Simulation summary

pristine In0.5Ga0.5As(110), surface As atom (bonded to 2 Ga and In, and to Si of the adsorbate; 0.5 Å below the adsorbate-free surface's top heavy atom) beside reacted SiH2Cl2 (split into ClH2Si (on As) and Cl (on Ga)), coverage 0.69 per nm² | PBEsol ΔSCF on r²SCAN+rVV10 geometries (remark: its lab check passed, but had no case like this; the alloy is an ordered stand-in; other products may be lower) | core-level As 3d5/2 binding-energy shift (relative to the substrate's own line) 0.48 eV
Si on a Hf site at the (100) twin boundary of monoclinic HfO2, charge 0, one solute atom per 1.10 nm² | DD-PBE0 (remark: not checked against measurements) | Rice-Wang change in the work of separation per solute atom (negative if embrittling) (solute at its most stable site on either fracture surface) -1.48 eV
Ga2O3 in the amorphous state, O atom (bonded to 3 Ga at 1.81 to 2.21 Å), defect-free, quenched sample 7 | r²SCAN with semicore states (remark: such values missed their lab check; a learned potential made the glass) | quadrupole coupling C_Q of ¹⁷O 4.25 MHz
amorphous In-Ga oxide (In:Ga = 1:5), O atom (bonded to 1 In and 2 Ga; 3.68 Å from the defect) at an O vacancy (charge +2; the missing O was bonded to 3 Ga; nearest metals Ga at 2.1 Å, Ga at 2.3 Å, Ga at 2.7 Å, Ga at 2.7 Å and Ga at 3.8 Å) | DFT (r2SCAN) (remark: not checked against measurements; a learned potential made the glass; without the cell's charged background, about 0.2 eV higher per unit of positive charge; with the core hole its sign may differ) | initial-state O 1s binding-energy shift (relative to its element's mean in the defect-free film) 0.25 eV | initial-state O 1s binding-energy shift (relative to the same atom without the defect) 0.71 eV
abstraction reaction SiH2I2 + SiCl3 → SiH2I + SiCl3I in the gas phase | ωB97M-V//ωB97X-D3(BJ) | Eckart tunneling factor at the highest transition state (100 °C) 1 | Eckart tunneling factor at the highest transition state (200 °C) 1 | Eckart tunneling factor at the highest transition state (300 °C) 1 | Eckart tunneling factor at the highest transition state (400 °C) 1
the gas-phase dissociative electron attachment e⁻ + RhCp(OH2) → RhCp⁻ + H2O | CCSD(T)//ωB97X-D3(BJ) (remark: not checked against measurements) | thermochemical threshold energy at 0 K -0.12 eV
thermal ALD of TiSi on Si-terminated TiSi(210) (axes b < c < a) from Ti(N(CH3)2)3Cp, then SiH2Cl2, doses: 10 Pa for 2 s then 100 Pa for 10 s, with 5 s purges | a mean-field microkinetic model on r²SCAN+rVV10//rev-vdW-DF2 (worse than guessing on published processes) (remark: this model missed its lab check; the model has no sink for the precursor's carbon, so any that stays limits growth; some by-products' volatility is assumed; no growth of TiSi, with solid Si3N4 favoured; that may be false, as this functional puts deposition too far uphill; not yet steady) | net Si growth per cycle (200 °C) 0.00 atoms/nm² | net Ti growth per cycle (200 °C) 0.00 atoms/nm²
alpha-GaN, B-for-Ga substitution adjacent to a S-for-N substitution, charge +1, Cs symmetry, local vibrational mode: the 7th highest of 8, mostly of atoms other than the defect's B, in a phonon gap | DFT (r2SCAN) (remark: its lab check passed, but had no case like this) | harmonic wavenumber 396 cm-1 | harmonic wavenumber (¹⁰B in place of ¹¹B at the defect's B) 397 cm-1 | harmonic wavenumber (³⁴S in place of ³²S at an S 2.09 Å from the defect's B) 388 cm-1
cubic Sc2O3 (Ia-3), vacant O site adjacent to a vacant Sc site, charge -3, on the Sc site with 6 O at 2.12 Å, atom: O with 3 Sc at 1.97 to 2.08 Å, 2.4 Å from the defect | DFT (r2SCAN) (remark: the vacancy's electrons may be shared out unevenly) | Bader charge of O (ground state) -1.32 e | change in the Bader charge of O (from the perfect crystal) 0.06 e
β-Si3N4 (P63/m), Ti on Si's site next to a vacancy of N, on the N site with 3 Si neighbours at a mean 1.73 Å, net spin 0 μB at charge +3 and 1 μB at charge +2, in a metastable form at charge +3 | DD-r²SCAN (remark: one charge is never the lowest (negative U)) | mass-weighted displacement ΔQ between the charge states (+3/+2) 3.21 amu^½ Å | largest displacement of an atom between the charge states (+3/+2) 0.55 Å
hydroxylated Al2O3(0001) of the α phase, with 15.3 bridging OH groups per nm², reaction O-H* + Al2Me6 → O-Al2Me5* + CH4 (first ligand exchange), 1.37 nm² cell | r²SCAN+rVV10 (remark: a bond of the adsorbed molecule has already changed; that state lies past the path's highest saddle) | zero-point correction to the adsorption energy before reaction 0.00 eV
sulfur-doped R3m InGaZnO4 with a dopant concentration of 1.4×10²¹ cm⁻³ (2.78% of the oxygen sites), crystal with Ga and Zn in separate layers, periodic array of neutral dopants, site beside 1 Ga and 3 Zn, at the undoped r2SCAN lattice, site symmetry m, no spin-orbit coupling | HSE06 on r²SCAN geometries (remark: not checked against measurements; another form is close in energy, and other methods may prefer it) | shift of the conduction band edge on doping (aligned at the host's cores) 0.082 eV | spectral weight kept by the conduction band edge 97 % | share of the conduction band edge on S 1.3 %
tetragonal TiAl3 (I4/mmm), Ru diffusion by exchange with a vacancy, starting from Ru on Al's site and a vacancy of Al, whose lowest pair has Ru moved to Ti's site | optB86b-vdW on r²SCAN geometries (remark: not checked against measurements; the host rearranges differently round the pair and the lone vacancy) | solute-vacancy binding energy (positive if they attract) 0.83 eV
amorphous In-Ga-Zn-O (In:Ga:Zn = 2:1:3), H atom (neighbours In at 1.89 Å (which has 4 O), In at 2.09 Å (5 O); nearest O at 2.65 and 2.69 Å) at an O vacancy holding two H (charge +2; as one H on metal and a hydroxyl; the missing O was bonded to 4 In; nearest metals In at 2.2 Å, In at 2.2 Å, In at 2.5 Å, Zn at 3.0 Å and In at 3.1 Å) | DFT (r2SCAN) (remark: such values missed their lab check, which had only other elements; a learned potential made the glass; includes a lasting rearrangement of the glass) | quadrupole coupling C_Q of ²H 0.051 MHz | field-gradient asymmetry η 0.07
hexagonal NbSi2 (P6_222), C bound to the Si vacancy, C next to 3 Si | DFT (r2SCAN) | vibrational energy ħω of C in the fixed host (lowest of three modes) 43 meV | vibrational energy ħω of C in the fixed host (middle of three modes) 63 meV | vibrational energy ħω of C in the fixed host (highest of three modes) 79 meV
bare Cu(111), C atom (bonded to O and Co, and to Cu of the surface; one of 4 alike) of intact adsorbed Co2(CO)8, coverage 1.14 per nm² | RPBE ΔSCF on r²SCAN+rVV10 geometries (remark: its lab check passed, but had no case like this; at best metastable, as a reacted form is lower) | core-level C 1s binding energy (from the Fermi level, calibrated to one measured line) 285.72 eV
amorphous In-Ga-Zn oxide (In:Ga:Zn = 10:1:1), O atom (bonded to 4 In; 3.76 Å from the defect) at an O vacancy (charge +2; the missing O was bonded to 2 In and 1 Zn; nearest metals Zn at 2.2 Å, In at 2.3 Å, In at 2.9 Å, Ga at 3.0 Å and In at 3.6 Å) | HSE06 on r²SCAN geometries (remark: such values missed their lab check; a learned potential made the glass) | quadrupole coupling C_Q of ¹⁷O 2.43 MHz
cubic C (Fd-3m), substitutional Ag atom, net spin 2 μB at charge +1 and 3 μB at charge 0 | DFT (r2SCAN) (remark: the spin is unsure; such values missed their lab check) | emission width at 0 K (electron capture at charge +1) 0.16 eV | emission width at 0 K (hole capture at charge 0) 0.17 eV
antipolar Pbca-ZrO2 with 6.25% of the host cations replaced by scandium and 3.12% by molybdenum, stress-free, one quasi-random Zr29Sc2MoO64 cell | DFT-PBEsol (remark: not checked against measurements) | energy relative to the polar Pca21 phase -8.3 meV per formula unit
bare Co(0001), adsorbed product of the step Ti(NMe2)4 → Ti(NMe2)3* + NMe2*, coverage 1.19 per nm² | r²SCAN on r²SCAN+rVV10 geometries (remark: the product may have lower forms) | work function with the adsorbate 3.19 eV
the gas-phase protolysis SiH2(N(CH3)2)(NH2) + NH3 → SiH(N(CH3)2)(NH2)2 + H2 | PW6B95-D3(BJ)//ωB97X-D3(BJ) | reaction enthalpy at 298 K -59.4 kJ/mol
pristine Ge(100) in the p(2×2) asymmetric-dimer structure, band of the Ge-N stretch of N bonded to two C and Ge (one mode per cell) at the reacting site after the step Hf(NMe2)4 → Hf(NMe2)3* + NMe2*, 1.3 nm² cell | DFT-PBEsol (remark: another conformer than in r2SCAN+rVV10; the product may have lower forms) | harmonic wavenumber 527 cm-1
a-SiO2 terminated by OH at an areal density of 4.1 nm⁻², band of the symmetric C-H stretch of CH3 bonded to N (one mode per cell) at the reacting site after the step O-H* + (O)2Hf(NEtMe)2* → (O)3Hf(NEtMe)* + HNEtMe (earlier: Hf(NEtMe)4 binds at O-H and loses NEtMe as HNEtMe, then the grafted group loses NEtMe as HNEtMe to another O-H), 1.5 nm² cell | DFT-PBEsol (remark: one small patch, and a learned potential made the glass; the product may have lower forms) | mean length of the stretching bonds 1.108 Å
amorphous In-Ga-Zn-O (In:Ga:Zn = 1:3:2), Ga atom (with a share of the trapped electrons; neighbours O at 1.81, 1.93 and 1.99 Å; nearest metal Ga at 2.66 Å; 1.48 Å from the defect) at an O vacancy (charge 0; the missing O was bonded to 2 Ga and 1 Zn; nearest metals Ga at 1.5 Å, Ga at 1.5 Å, Zn at 2.0 Å, Ga at 2.9 Å and Zn at 3.5 Å) | LAK ΔSCF on r²SCAN geometries (remark: not checked against measurements; a learned potential made the glass) | core-level Ga 2p binding-energy shift (relative to its element's mean in the defect-free film) -0.02 eV
antiferrodistortive SrTiO3, Al-for-Ti substitution adjacent to a F-for-O substitution, charge +1, spin 1/2, on the O site with 4 Sr and 2 Ti at a mean 2.49 Å, about C1 symmetry, nucleus: O with 2 Ti at 1.94 to 1.99 Å and 3 Sr at 2.62 to 2.83 Å, 2.83 Å from the atom with the most spin | hybrid DFT (HSE06) (remark: some of the distortion may be the host's own) | net p spin on the atom (in its PAW sphere) 0.029 electrons
interstitial B at the coincidence interface of NiAl(110) with N-terminated wurtzite AlN(000-1), one solute atom per 0.93 nm², matched at 8:11 surface cells, rotated by 12.4°, AlN strained by 3.7% and -2.7% | DFT-PBEsol (remark: the same calculation in r2SCAN missed its lab check; an idealized interface, with no sites tried inside the AlN; the fracture surfaces are metastable; the conductor would break within itself first; includes a transfer of charge that parted faces wouldn't have) | Rice-Wang change in the work of separation per solute atom (negative if embrittling) (solute on the AlN fracture surface) -4.52 eV
single Zn adatom at a triangular-microfacet step edge (B step) on the (0001) face of Ru | transition-state theory on r²SCAN+rVV10 with PBEsol's prefactor (remark: this method missed its lab check on barriers; the slab's magnetism may be an artefact) | rate per path of hopping along the step's foot (25 °C) 1e+06 s⁻¹ | rate per path of hopping along the step's foot (100 °C) 1.9e+07 s⁻¹ | rate per path of hopping along the step's foot (250 °C) 5.4e+08 s⁻¹ | rate per path of hopping along the step's foot (400 °C) 3.4e+09 s⁻¹
V_O in a-Sn-Zn-O (Sn:Zn = 1:2), mean over sites | DD-PBE0 + transition-state theory with r²SCAN prefactors (remark: a learned potential made the glass; not checked against measurements) | log10 of the lowest-barrier hop's rate per second (charge +2, the vacancy moves, at 100 °C) 5.9 | log10 of the lowest-barrier hop's rate per second (charge +2, the vacancy moves, at 250 °C) 7.9 | log10 of the lowest-barrier hop's rate per second (charge +2, the vacancy moves, at 400 °C) 9.0
single Ca atom on freestanding pristine monolayer ZrS2 in the 1T phase, where it lands, in a periodic sheet of 48 atoms | r²SCAN+rVV10 (remark: the spin state depends on the k-mesh) | highest filled level relative to the vacuum (on the atom's side) -4.20 eV | lowest empty level relative to the vacuum (on the atom's side) -4.11 eV
monoclinic ZrO2 (P21/c), F on O's site next to interstitial F, charge +1, spin 1/2, on the O site with 3 Zr at a mean 2.09 Å, about C1 symmetry, nucleus: F with 1 O at 2.09 Å, 3 Zr at 2.18 to 2.63 Å and 1 F at 2.24 Å, part of the defect, 2.09 Å from the atom with the most spin | hybrid DFT (HSE06) (remark: in a test radical the isotropic part was over 25% off the all-electron value) | isotropic ¹⁹F hyperfine coupling a 275 MHz | axial ¹⁹F hyperfine coupling b (A∥ = a + 2b) 258 MHz
aqueous [In(C2H3O2)3(H2O)3] complex, octahedral, singlet, ligand bound by 3 carboxyl O; ligand, in any protonation state: acetate | B3LYP-D4/C-PCM with 12 explicit outer waters | mean bond length from In to the ligand's carboxyl O 2.192 Å | mean bond length from In to water 2.192 Å | number of hydrogen bonds donated to the outer waters 3 | number of hydrogen bonds accepted from the outer waters 7
monoclinic HfO2(001) between TaN(001) electrodes, N atom (bonded to 1 Ta at 1.97 Å and 2 Hf at 2.02 to 2.08 Å; 0.2 Å from the defect's centre; 1.9 Å into the monoclinic HfO2(001) from the electrode's outer plane) at an O vacancy (2.0 Å into the monoclinic HfO2(001) from the electrode's outer plane) in a stack | PBEsol ΔSCF on r²SCAN geometries (remark: atoms' shifts narrowly missed their lab check; one small model of the interface; the stack has a lower, rebuilt form; atoms move off their sites) | core-level N 1s binding energy (from the Fermi level, calibrated to one measured line) 396.82 eV | core-level N 1s binding-energy shift (relative to the mean line inside the electrode without the defect) -1.19 eV | initial-state part of the N 1s shift (relative to the mean line inside the electrode without the defect) -1.41 eV | final-state (screening) part of the N 1s shift (relative to the mean line inside the electrode without the defect) 0.22 eV